Simulation summary

formula, symmetry, system, theory, result
ScHfZn2, P4/mmm, "(110) surface, 4.6 Å film", GGA-PBEsol, work function Φ 3.70 eV
RbK2SbBr6, No. 146, "neutral V_K center (site 1 of 2), 40-atom supercell", r²SCAN+D3(BJ), cell spin magnetic moment 1 μB; largest local magnetic moment (spin contribution) 0.051 μB
RhNi2Te6, P-31m, "(10-10) surface, 11.6 Å film", GGA-PBEsol, density of states within about 0.2 eV of the Fermi energy 0.576 states/eV per atom
RbMo3Se3 (0001) surface, No. 176, t_film = 4.5 Å, HSE, electron affinity 3.94 eV
Mg2Cu (010) surface, No. 70, t_film = 6.7 Å, EAM (force field), surface energy γ 0.66 J/m2
Ba4CoNi3Ga8, No. 8, -, PET-OMat-S (machine-learned potential), formation enthalpy -0.37 eV/atom
Mn11Si5, No. 221, "neutral V_Mn center (next to 8 Mn), 32-atom simulation cell, Si-rich chemical potentials", GGA-PBEsol, E_form 1.97 eV
NaCl-type PuP, -, "S_P center, sublattice concentration 1/16", PET-OMat-S (machine-learned potential), substitutional energy -1.35 eV